Computed values

Compound; Space group; Theory; Remark; Highest zone-center phonon [cm⁻¹]
Cd2Cu2Mg3P4; P-3m1; PET-OMat-S (machine-learned potential); without LO-TO splitting; 267